{"compound": "Na2Mg2(C2O4)3·2H2O", "space_group": "P21/c", "method": "r²SCAN+rVV10", "electron mass (at 13° from [10−1]) [m_e]": 6.2, "electron mass (at 4° from [101]) [m_e]": 14, "electron mass (along b) [m_e]": 30}
{"compound": "Ag(C2H6N2S)(CN)", "space_group": "P-1", "method": "r²SCAN+rVV10", "electron mass (at 12° from b) [m_e]": 1.1, "electron mass (at 20° from the normal to the ab plane) [m_e]": 3.2, "electron mass (at 11° from the normal to the bc plane) [m_e]": 8.7}
{"compound": "CsNaMg2Bi2", "space_group": "P4mm", "method": "r²SCAN+rVV10", "electron mass (in the ab plane) [m_e]": 0.091, "electron mass (along c) [m_e]": 0.16}
{"compound": "C26H24Cl6Ga2P2", "space_group": "P-1", "method": "r²SCAN+rVV10", "electron mass (at 2° from [10−1]) [m_e]": 1.9, "electron mass (at 13° from b) [m_e]": 9.8, "electron mass (at 20° from [1−11]) [m_e]": 36}
{"compound": "BaIr4In2Sn4", "space_group": "I-42m", "method": "r²SCAN", "electron mass (in the ab plane) [m_e]": 0.68, "electron mass (along c) [m_e]": 0.70}
{"compound": "CdHfSiO5", "space_group": "C2/c", "method": "r²SCAN", "electron mass (along b) [m_e]": 0.39, "electron mass (at 14° from the normal to the bc plane) [m_e]": 0.45, "electron mass (at 14° from c) [m_e]": 0.54}
{"compound": "C5H12N2O", "space_group": "C2/c", "method": "r²SCAN+rVV10", "electron mass (at 14° from [101]) [m_e]": 0.67, "electron mass (along b) [m_e]": 1.1, "electron mass (at 17° from [10−1]) [m_e]": 2.1}
{"compound": "Mg2Al2Se3S2", "space_group": "P-3m1", "method": "r²SCAN+rVV10", "electron mass (in the ab plane) [m_e]": 0.31, "electron mass (along c) [m_e]": 1.1}
{"compound": "Y2CuO4", "space_group": "I4/mmm", "method": "r²SCAN", "electron mass (in the ab plane) [m_e]": 0.58}
{"compound": "Ba2Fe2O5", "space_group": "C2/c", "method": "r²SCAN+U", "electron mass (along b) [m_e]": 26, "electron mass (at 12° from the normal to the bc plane) [m_e]": 28, "electron mass (at 12° from c) [m_e]": 34}
{"compound": "CaLaFeSnO6", "space_group": "Pc", "method": "r²SCAN+U", "electron mass (at 4° from the normal to the ab plane) [m_e]": 41}
{"compound": "AuGaS2", "space_group": "I-42d", "method": "r²SCAN", "electron mass (in the ab plane) [m_e]": 0.11, "electron mass (along c) [m_e]": 0.081}
{"compound": "Cs2VAs2", "space_group": "Ibam", "method": "r²SCAN+rVV10", "electron mass (along c) [m_e]": 0.075, "electron mass (along b) [m_e]": 2.1, "electron mass (along a) [m_e]": 7.4}
{"compound": "C4H12N2O6V2", "space_group": "P21/c", "method": "r²SCAN+U+rVV10", "electron mass (along c) [m_e]": 1.8}
{"compound": "MnPaNpO6", "space_group": "C2/c", "method": "r²SCAN+U", "electron mass (at 11° from [101]) [m_e]": 8.0, "electron mass (at 10° from [10−1]) [m_e]": 12, "electron mass (along b) [m_e]": 22}
{"compound": "FrAgCl2", "space_group": "Cmcm", "method": "r²SCAN+rVV10", "electron mass (along a) [m_e]": 0.33, "electron mass (along b) [m_e]": 0.34, "electron mass (along c) [m_e]": 0.38}